Simulation summary

HSE06 with spin–orbit coupling predicts that the interface of AlₓGa₁₋ₓN (x = 0.3125) with InₓAl₁₋ₓN (x = 0.0625) on a (0001) GaN substrate (remark: this method failed a lab check: barrier for holes) has a hole barrier from the first layer into the second of 0.308 eV.
a dielectric-dependent hybrid with spin–orbit coupling gives the interface of β-(InₓGa₁₋ₓ)₂O₃ (x = 0.25) with β-Al₀.₂₅In₀.₂₅Ga₁.₅O₃ on a (001) β-In₀.₅Ga₁.₅O₃ substrate (remark: this method failed a lab check: barrier for holes) a hole barrier from the first layer into the second of 0.008 eV.
HSE06 with spin–orbit coupling gives Ge/Zn0.3125Mg0.6875S0.5Se0.5 on Ge(110) a hole barrier from the first layer into the second of 2.389 eV, a calculated first layer's gap of 0.716 eV and a calculated second layer's gap of 3.419 eV.
a dielectric-dependent hybrid with spin–orbit coupling gives the interface of KTaₓSb₁₋ₓO₃ (x = 0.25) with LaAlₓSc₁₋ₓO₃ (x = 0.25) on a (001) LaAl₀.₂₅Sc₀.₇₅O₃ substrate a hole barrier from the first layer into the second of -0.686 eV, a calculated first layer's gap of 3.005 eV and a calculated second layer's gap of 6.285 eV.